Computed values

Within r²SCAN+rVV10, an As dangling bond (backed by two Ga and one As) near the interface of Al2O3 on As-terminated GaAs(001) (1.6 Å into the GaAs from interface 2, the lower As-terminated (001) face of GaAs against Al2O3, total charge 0, reaction: As• + H2 → As-H + H) (remark: one path at one site in one model; the bonds that change differ from those named; the released atom ends up bonded, not free; not checked against measurements) is found to have an energy of the transition state relative to the neutral passivated site alone and a free H atom of -2.09 eV and an energy of the final state relative to the neutral passivated site alone and a free H atom of -2.32 eV.
an N dangling bond (backed by three Si) near the interface of Si3N4 on Si(111) (5.2 Å into the amorphous Si3N4 from interface 1, total charge 0, reaction: N• + H2 → N-H + H) was studied in HSE06 (remark: one path at one site in one model; not checked against measurements), where its energy of the transition state relative to the neutral passivated site alone and a free H atom equals 0.54 eV and its energy of the final state relative to the neutral passivated site alone and a free H atom equals 0.22 eV.